{"formula": "ZnSnSCl2", "sg": "Cmcm", "xc": "MS-B86bl", "m_h* (harmonic average over directions) [mₑ]": 1.672}